BaPd₃Sn₂ (No. 191); DFT (r2SCAN); electrons per atom (filled shells, Sn 5p) 2.9; band centre from the Fermi level (filled shells, Sn 5p) -3.33 eV
Sc₄V₂In₃N₃ (No. 15); DFT (r2SCAN); electrons per atom (filled shells, In 5p) 2.3; band centre from the Fermi level (filled shells, In 5p) -2.71 eV; electrons per atom (filled shells, N 2p) 4.2; band centre from the Fermi level (filled shells, N 2p) -4.64 eV
MnCu₅Zn₈ (No. 5); DFT (r2SCAN); electrons per atom (filled shells, Mn 3d) 5.6; band centre from the Fermi level (filled shells, Mn 3d) -3.41 eV; electrons per atom (filled shells, Cu 3d) 9.8; band centre from the Fermi level (filled shells, Cu 3d) -3.25 eV; electrons per atom (filled shells, Zn 3d) 10; band centre from the Fermi level (filled shells, Zn 3d) -7.66 eV
SrTi2Pt2 (I4/mmm); DFT (r2SCAN); electrons per atom (filled shells, Ti 3d) 2.9; band centre from the Fermi level (filled shells, Ti 3d) -2.17 eV; electrons per atom (filled shells, Pt 5d) 8.9; band centre from the Fermi level (filled shells, Pt 5d) -4.31 eV
La₅C₂Cl₉ (No. 2); DFT (r2SCAN); electrons per atom (filled shells, La 5d) 1.6; electrons per atom (filled shells, La 4f) 0.2; band centre from the valence band top (filled shells, La 4f) -2.37 eV; electrons per atom (filled shells, C 2p) 3.1; band centre from the valence band top (filled shells, C 2p) -2.40 eV; electrons per atom (filled shells, Cl 3p) 5.4
PaP₂O₆F₂ (No. 164); r2SCAN+rVV10; electrons per atom (filled shells, O 2p) 4.8; band centre from the valence band top (filled shells, O 2p) -6.02 eV; electrons per atom (filled shells, F 2p) 5.3; band centre from the valence band top (filled shells, F 2p) -8.33 eV
SrCaPd2Ga4 (Amm2); DFT (r2SCAN); electrons per atom (filled shells, Pd 4d) 9.3; band centre from the Fermi level (filled shells, Pd 4d) -3.60 eV; electrons per atom (filled shells, Ga 4s) 1.3; band centre from the Fermi level (filled shells, Ga 4s) -6.22 eV; electrons per atom (filled shells, Ga 4p) 2.4; band centre from the Fermi level (filled shells, Ga 4p) -2.65 eV
Cs₂KCrCl₆ (No. 225); r2SCAN+U+rVV10; electrons per atom (filled shells, Cl 3p) 5.6; band centre from the valence band top (filled shells, Cl 3p) -1.25 eV
C₁₀H₁₀F₂S₂ (No. 2); r2SCAN+rVV10; electrons per atom (filled shells, C 2p) 2.8; band centre from the valence band top (filled shells, C 2p) -5.63 eV; electrons per atom (filled shells, H 1s) 0.7; band centre from the valence band top (filled shells, H 1s) -6.03 eV; electrons per atom (filled shells, S 3p) 4.0; band centre from the valence band top (filled shells, S 3p) -2.42 eV
Al₂SiO₅ (No. 6); DFT (r2SCAN); electrons per atom (filled shells, Al 3p) 0.7; band centre from the valence band top (filled shells, Al 3p) -4.58 eV; electrons per atom (filled shells, Si 3p) 0.9; band centre from the valence band top (filled shells, Si 3p) -5.52 eV; electrons per atom (filled shells, O 2p) 5.2; band centre from the valence band top (filled shells, O 2p) -3.62 eV
Ac(NO₃)(OH)₂ (No. 4); r2SCAN+rVV10; electrons per atom (filled shells, Ac 6d) 1.0; band centre from the valence band top (filled shells, Ac 6d) -2.60 eV; electrons per atom (filled shells, Ac 5f) 0.4; band centre from the valence band top (filled shells, Ac 5f) -2.31 eV; electrons per atom (filled shells, N 2p) 1.8; band centre from the valence band top (filled shells, N 2p) -7.81 eV
La4Cu2Ag5 (P2/m); DFT (r2SCAN); electrons per atom (filled shells, Ag 4d) 9.7; band centre from the Fermi level (filled shells, Ag 4d) -5.28 eV
Sr₂Pt₆SiB (No. 166); DFT (r2SCAN); electrons per atom (filled shells, Pt 5d) 9.1; band centre from the Fermi level (filled shells, Pt 5d) -3.29 eV; electrons per atom (filled shells, Si 3p) 3.0; band centre from the Fermi level (filled shells, Si 3p) -4.15 eV; electrons per atom (filled shells, B 2p) 2.8; band centre from the Fermi level (filled shells, B 2p) -4.73 eV
Sc3RhZn3Ge2 (P-62m); DFT (r2SCAN); electrons per atom (filled shells, Sc 3d) 1.9; band centre from the Fermi level (filled shells, Sc 3d) -2.00 eV; electrons per atom (filled shells, Rh 4d) 8.7; band centre from the Fermi level (filled shells, Rh 4d) -2.29 eV; electrons per atom (filled shells, Zn 3d) 9.9; band centre from the Fermi level (filled shells, Zn 3d) -7.29 eV
Pd₃AuSn₂ (No. 26); DFT (r2SCAN); electrons per atom (filled shells, Pd 4d) 9.4; band centre from the Fermi level (filled shells, Pd 4d) -3.24 eV; electrons per atom (filled shells, Au 5d) 9.7; band centre from the Fermi level (filled shells, Au 5d) -5.09 eV; electrons per atom (filled shells, Sn 5s) 1.4; band centre from the Fermi level (filled shells, Sn 5s) -8.24 eV
BaMnRuAs₂ (No. 119); DFT (r2SCAN); electrons per atom (filled shells, As 4s) 1.7; band centre from the Fermi level (filled shells, As 4s) -11.63 eV; electrons per atom (filled shells, As 4p) 4.1; band centre from the Fermi level (filled shells, As 4p) -3.76 eV